reactant complex of the gas-phase silylation Ti(N(CH3)2)4 + SiH2Cl2 → Ti(N(CH3)2)3(SiHCl2) + HN(CH3)2, singlet spin state
functional: ωB97M-V//ωB97X-D3(BJ)
remark: not checked against measurements
enthalpy relative to the separated reactants at 298 K: -26.7 kJ/mol

In-Zn-O in the amorphous phase (In:Zn at. ratio 1:3), Zn atom (bonded to 4 O; 1.51 Å from the defect) at an O vacancy (charge +2; the missing O was bonded to 4 Zn; nearest metals Zn at 1.5 Å, Zn at 1.9 Å, Zn at 2.8 Å, Zn at 2.9 Å and Zn at 3.0 Å)
functional: r²SCAN
remark: such values missed their lab check; a learned potential made the glass; includes a lasting rearrangement of the glass
⁶⁷Zn quadrupole coupling constant (C_Q): 27.2 MHz
asymmetry parameter η of the electric field gradient tensor: 0.32

C (Fd-3m), Be on C's site next to a vacancy of C, net spin 1 μB at charge -1 and 2 μB at charge -2
functional: HSE06
ΔQ in the one-dimensional configuration coordinate diagram (-1/-2): 0.54 amu^½ Å
ΔR$_{max}$ between charge states -1 and -2: 0.14 angstrom

hydroxylated In$_2$O$_3$(111) (bixbyite) with 3.4 μ-OH per nm², reaction O-InMe2* + N2O → O-InMe(OMe)* + N2 (oxidant's insertion; following O-H* + InMe3 → O-InMe2* + CH4; the grafted In is bonded to one O and one OH of the surface), cell area 1.78 nm²
functional: HSE06-D3(BJ)//r2SCAN+rVV10
theoretical E$_{gap}$ (thin slab, incl. surface states, before reaction): 2.62 eV
position of the slab's highest filled level on the vacuum scale prior to the reaction step: -6.62 eV
E$_{LUMO}$ − E$_{vac}$ of the slab before reaction: -3.99 eV
theoretical electronic gap of the thin slab model with its surface states in the TS structure: 2.48 eV
theoretical thin-slab E$_g$ including surface states after reaction and desorption of any gaseous byproduct: 2.67 eV
vacuum-referenced highest occupied level of the reacted slab once any volatile product has desorbed: -6.64 eV

In-Zn-O in the amorphous phase (In:Zn at. ratio 2:1), H atom (neighbours In at 1.73 Å (which has 5 O), Zn at 1.82 Å (3 O), In at 2.11 Å (6 O); nearest O at 2.25 and 2.39 Å) at interstitial H (charge -1; as H on metal; nearest metals In at 1.7 Å, Zn at 1.8 Å, In at 2.1 Å, In at 3.3 Å and In at 3.4 Å)
functional: r²SCAN
remark: such values missed their lab check, which had only other elements; a learned potential made the glass; usually not the lowest form at this charge
nuclear quadrupole coupling constant C_Q of ²H: 0.062 MHz
asymmetry parameter η of the electric field gradient tensor: 0.76

Ru (Fm-3m), (111) biaxial tension, equal in-plane strains, zero out-of-plane normal stress
functional: r²SCAN
remark: run without spin, though a magnetic state lies lower at the highest stress
stiffness of the softest long-wavelength acoustic mode at 2% biaxial strain: 110.9 GPa

heavily silicon-doped BAs (F-43m, 2.3×10²¹ dopant atoms/cm³ on 6.25% of the boron sites), non-SOC calculation, ordered array of neutral impurities, host at its undoped r2SCAN lattice constants
functional: TASK on r2SCAN geometries
remark: not checked against measurements
E$_V$(doped) − E$_V$(undoped) with the host cores aligned: -0.089 eV
spectral weight retained by the valence band edge: 99 %
Si character of the VBM: 2.4 %
doping-induced conduction band edge shift (aligned at the host cores): -0.219 eV
Bloch spectral weight of the CB edge: 99 %
Si contribution to the conduction band minimum: 6.4 %

Sb_n (n = 2) on bare rutile-phase TiO$_2$(110), lowest-energy structure found, unreacted with the surface
functional: PBEsol
remark: the same calculation in r2SCAN+rVV10 missed its lab check; depends on the slab's thickness
E$_b$ = [n E$_{adatom}$/slab − E$_{cluster}$/slab − (n − 1) E$_{slab}$]/n: 0.54 eV
adatom detachment energy (one atom, final state an isolated adatom): 1.08 eV
E$_b$/n relative to isolated gas-phase atoms (positive = bound): 2.15 eV

gas-phase dissociative ionization e⁻ + SbCl3(OMe2) → SbCl2(OMe2)⁺ + Cl + 2 e⁻
functional: ωB97M-V//ωB97X-D3(BJ)
remark: not checked against measurements
0 K thermochemical threshold energy: 10.09 eV

MgO, $\mathrm{Ga_{Mg}}$–$\mathrm{B_{Mg}}$ center, charge +1, spin 1/2, about Cs symmetry, nucleus: O with 1 Ga at 1.96 Å and 4 Mg at 1.99 to 2.12 Å, 2.76 Å from the atom with the most spin, mean of 2 alike
functional: r2SCAN on HSE06 geometries
remark: this charge is never the stable one
¹⁷O quadrupolar coupling constant C$_Q$: -3.74 MHz
Voronoi spin population of the atom: 0.042 electrons

4H-SiC, $\mathrm{Mg_{Si}}$–$\mathrm{B_{C}}$ center, 4H polytype, charge 0, spin 1/2, on the hexagonal site of Si and the quasi-cubic site of C, about C1 symmetry, nucleus: Si with 4 C at 1.86 to 1.89 Å, 1.86 Å from the atom with the most spin, the higher in isotropic coupling's size of 2 such
functional: PBEsol on HSE06 geometries
remark: this charge is never the stable one
Voronoi spin population of the atom: 0.007 electrons

AlN, $\mathrm{Ti_{Al}}$–$\mathrm{Sc_{Al}}$ center, charge -1, spin 1, about Cs symmetry, nucleus: Al with 4 N at 1.81 to 1.91 Å, 3.18 Å from the atom with the most spin, mean of 2 alike
functional: PBEsol on HSE06 geometries
remark: the isotropic part lacks core polarization
isotropic ²⁷Al HFCC: 10.3 MHz
²⁷Al anisotropic hyperfine constant b (A∥ = a + 2b): 0.66 MHz

In-Ga-O in the amorphous phase (In:Ga at. ratio 3:1), O atom (bonded to 2 In and 2 Ga; 3.63 Å from the defect) at interstitial H (charge +1; as a hydroxyl; nearest metals Ga at 2.5 Å, In at 2.5 Å, In at 2.6 Å, In at 2.6 Å and In at 3.1 Å)
functional: r²SCAN
remark: not checked against measurements; a learned potential made the glass; without the cell's charged background, about 0.2 eV higher per unit of positive charge; with the core hole its sign may differ
O 1s XPS binding energy shift (initial-state approximation) referenced to the mean of all O sites in the defect-free film: 0.17 eV
O 1s binding energy shift without final-state effects, relative to the same atom in the absence of the defect: 0.16 eV

GaN, $\mathrm{Ga_{i}}$–$\mathrm{In_{Ga}}$ center, charge +1, atom: In with 4 N at 2.10 to 2.16 Å, part of the defect
functional: HSE06 ΔSCF on r2SCAN geometries
remark: such values missed their lab check, which had only other elements
ΔE$_B$(In 3d) relative to In_Ga (q = 0): 0.59 eV

gas-phase reaction SiH$_3$N(CH$_3$)$_2$ + PH$_3$ → CH$_3$N(CH$_3$)SiH$_2$PH$_2$ + H$_2$
functional: ωB97X-D3(BJ)
Si–H interatomic distance for the bond that reacts in the first reactant: 1.49 angstrom
BO_Mayer(Si–H) of the reacting bond in reactant 1: 0.95
Si Hirshfeld charge (first reactant): 0.34 e
d(H–P) of the reacting bond in the second reactant: 1.42 angstrom
H-P Mayer BO (reacting bond, reactant 2): 0.98

NbN (P-6m2), Pd diffusion by exchange with a vacancy, substitutional on the Nb site, paired with V_Nb
functional: optB86b-vdW on r2SCAN geometries
remark: the same calculation in r2SCAN missed its lab check
activation energy for diffusion with a frozen-in vacancy concentration: 2.09 eV

gaseous BMe2(CH2Ph), name: (benzyl)dimethylborane
functional: B2GP-PLYP-D3(BJ)//ωB97X-D3(BJ)
remark: not checked against measurements; the ion is at best metastable
adiabatic electron affinity including structural rearrangement of the anion: -0.57 eV
VDE (rearranged anion): 0.39 eV

C$_2$H$_2$ adsorbed on the Ir(100) surface
functional: rev-vdW-DF2
adsorption zero-point energy difference, adsorbed minus free state: 0.08 eV
q$_{ads}$ (Bader): -0.33 e
adsorption-induced work function change at a coverage of one adsorbate per 1.19 nm²: -0.35 eV
maximum harmonic vibrational wavenumber of the adsorbate: 2999 cm⁻¹

F-containing O vacancy near the interface of Al$_2$O$_3$ on an Ga-terminated GaAs(001) surface, 0.1 Å into the amorphous Al2O3 from interface 1, the upper cation-terminated (001) face of GaAs against Al2O3
functional: HSE06
remark: one site in one model; shallow levels aren't counted
preferred charge state in the p-type limit (Fermi level at the GaAs VBM): 1 e
q (E$_F$ at GaAs CBM): -1 e

GaN(0001)–Al$_2$SiO$_5$ interface structure, N atom (bonded to 3 Ga at 1.94 to 1.95 Å and 1 Ge at 2.02 Å; bonded to the added Ge; 1.6 Å into the GaN from the interface at the Ga face (0001) of GaN) at a Ga dangling bond (backed by three N) with Ge in place of the Ga (charge 0; 0.6 Å into the GaN from the interface at the Ga face (0001) of GaN) in a stack
functional: HSE06
remark: one small model of the interface
ground-state intrinsic atomic orbital (IAO) charge on the nitrogen atom: -0.84 e

Si(100)-(2×1), with one H on each dimer atom, then modified (added HF: 1.7 per nm²), recoil ejection of H from the surface, kick along the outward normal to the H atom, which has 1 H-Si bond to the surface and is outermost, 1.18 nm² cell at 0 K
functional: r2SCAN+rVV10 on r2SCAN geometries
remark: the same calculation in r2SCAN missed its lab check on differences between elements' cohesive energies
energy cost of removing a neutral hydrogen atom with all atomic positions fixed: 3.52 eV

shorted metal-ferroelectric-metal structure of Pca2_1 HfO$_2$(001) with Ti-terminated TiN(111) as top and bottom electrodes, 8 cation planes thick, rock-salt TiN strained to fit the film, abrupt single-domain model, polarization counted from cubic fluorite, with 1 O added for each outermost cation at its top interface, polarized toward the top interface
functional: PBEsol on r2SCAN+rVV10 geometries
remark: not checked against measurements
change in electron barrier height at the top interface relative to the stoichiometric interface: -0.36 eV

Si0.5Ge0.5(100)-(2×1), with one Cl on each dimer atom, O atom (bonded to 2 Si of the surface; O-surface Si 1.62 to 1.63 Å) of reacted O3 (split into 2 × O (on Si) and O (on Ge and Si)), coverage 0.82 per nm²
functional: r2SCAN ΔSCF on r2SCAN+rVV10 geometries
remark: not checked against measurements; one random arrangement of the alloy; other products may be lower
ΔBE(O 1s) vs. O bonded to O in O$_3$(g): -4.62 eV
initial-state O 1s CLS vs O bonded to O in O$_3$(g): -1.93 eV
core-hole relaxation part of ΔE$_B$(O 1s) w.r.t. O bound to a neighbouring O in gas-phase O$_3$: -2.69 eV

amorphous HfO2 with 6.7 OH per nm², Cl atom (bonded to In, and to Hf of the surface) of intact adsorbed InCl3, coverage 0.84 per nm²
functional: PBEsol ΔSCF on r2SCAN+rVV10 geometries
remark: not checked against measurements; one small patch, and a learned potential made the glass
Cl 2p3/2 binding energy shift relative to Cl bonded to In in gas-phase InCl$_3$: -2.69 eV

bilayer of α-In2Se3-type In2Te3 (fourfold side down) in AbBcA AbBcA stacking, bottom-up stacking notation, uppercase anions
functional: optB86b-vdW
remark: not checked against measurements; rough, as the gap is nearly or fully closed; a layer's own planes slip at some shifts, so it may keep its form only by symmetry
electrostatic potential step Δφ across the slab (vacuum above minus below): -1399.0 mV

argutite (GeO$_2$), $\mathrm{V_{O}}$–$\mathrm{N_{O}}$ center, charge 0, spin 1/2, about C2v symmetry, nucleus: Ge with 6 O at 1.87 to 1.92 Å, 5.33 Å from the atom with the most spin, mean of 4 alike
functional: PBEsol on HSE06 geometries
remark: this charge is never the stable one
e²qQ/h of ⁷³Ge: 16.9 MHz
Voronoi spin population of the atom: 0.004 electrons

sinoite (Si$_2$N$_2$O), $\mathrm{O_{N}}$–$\mathrm{Al_{Si}}$ center, charge +1, spin 1/2, about C1 symmetry, nucleus: N with 2 Si at 1.76 to 1.78 Å and 1 Al at 1.90 Å, with the most spin
functional: PBEsol on HSE06 geometries
isotropic ¹⁴N hfcc: 9.46 MHz
axial part b of the ¹⁴N hyperfine interaction (A∥ = a$_{iso}$ + 2b): 19.2 MHz
¹⁴N nuclear quadrupole coupling constant: 1.36 MHz
Voronoi spin population of the atom: 0.414 electrons

reaction Ti(CH3)2Cp2* → Ti(CH3)2(Cp)* + (Cp)* on Si/Ti-terminated Ti5Si3(0001)
functional: harmonic transition-state theory on RPBE//rev-vdW-DF2
remark: the program warned about an electronic state; the path may rise further; only an estimate, as no saddle converged
log10 k$_{fwd}$ (s⁻¹) at 200 °C: 8.4
log10 k$_{fwd}$ (s⁻¹) at 300 °C: 9.2
log10 k$_{fwd}$ (s⁻¹) at 400 °C: 9.7
log10 of the reverse rate constant in s⁻¹ at 300 °C, per site at unit coverages: -4.5
log10 of the fraction of gas-phase collisions with the surface that lead to reaction at 300 °C: -7.7

germanium (001) (clean, 2x1 reconstruction), band of the scissor of SiH2 bonded to C and Ge (one mode per cell) at the reacting site after the step SiH3CH3(g) → SiH2CH3* + H* (at the two atoms of one dimer (bare Ge and bare Ge)), 2.6 nm² surface cell
functional: PBEsol
remark: the product may have lower forms
harmonic wavenumber: 886 cm⁻¹

shorted metal-ferroelectric-metal structure of Pca2_1 Hf$_{0.5}$Zr$_{0.5}$O$_2$(001) with O-terminated IrO$_2$(100) as top and bottom electrodes, 8 cation planes thick, ordered alloy, rutile IrO2 strained to fit the film, abrupt single-domain model, polarization counted from cubic fluorite, with 1/2 O added and 1/2 H added for each outermost cation at its top interface
functional: TASK on r2SCAN+rVV10 geometries
remark: not checked against measurements; sensitive to spin
difference in electron barrier height averaged over both contacts (upward minus downward polarisation): 1.03 eV

hydroxylated Al$_2$O$_3$(0001) of the α phase, with 15.3 bridging OH groups per nm², reaction O-H* + SiF4 → O-SiF3* + HF (first ligand exchange), cell area 1.37 nm²
functional: r2SCAN+rVV10
μ$_{after}$ − μ$_{before}$ for the surface in this step (per cell, outward component, without any gaseous product): -0.52 e Å

a shorted capacitor of wurtzite Al0.86Sc0.14N (0001) between Nb-ended NbN(111) electrodes, 8 cation planes thick, ordered alloy with zigzag chains of the rarer cation, rock-salt NbN strained to fit the film, abrupt single-domain model, at the interface that the polarization points toward
functional: r2SCAN+rVV10
remark: not checked against measurements
interfacial N–Nb contact density (N in the film, Nb in the electrode): 1.6 per nm²
minimum distance between N in the film and Nb in the electrode: 2.40 angstrom
average N(film)–Nb(electrode) bond length: 2.40 angstrom
interfacial Al–Nb contact density (Al in the film, Nb in the electrode): 18.1 per nm²
minimum distance between Al in the film and Nb in the electrode: 2.78 angstrom
average Al(film)–Nb(electrode) bond length: 2.99 angstrom